DFT results

Task: estimate the r²SCAN, harmonic result for anti-CdI2-type Ti₂O [P3̄m1, No. 164].
Answer: r2SCAN wavenumber of the lowest Γ-point optical phonon (negative when imaginary) 171 cm^-1, highest Γ-point phonon frequency without LO-TO splitting (r2SCAN) 498 cm^-1, lowest r2SCAN vibrational frequency among modes that double the unit cell (negative for an imaginary mode) 133 cm^-1, largest imaginary phonon frequency (r2SCAN, given as negative, 0 if none) 0 cm^-1, maximum phonon energy ħω_max (r²SCAN) 524 cm^-1 and average phonon frequency ⟨ω⟩ calculated with r2SCAN 311 cm^-1

Q: What does r²SCAN, harmonic give for KCN [C2/m, No. 12]?
A: The r2SCAN wavenumber of the lowest Γ-point optical phonon (negative when imaginary) is -100 cm^-1, the highest Γ-point phonon frequency without LO-TO splitting (r2SCAN) is 2267 cm^-1, the lowest r2SCAN vibrational frequency among modes that double the unit cell (negative for an imaginary mode) is -100 cm^-1, the largest imaginary phonon frequency (r2SCAN, given as negative, 0 if none) is -100 cm^-1 and the maximum phonon energy ħω_max (r²SCAN) is 2319 cm^-1.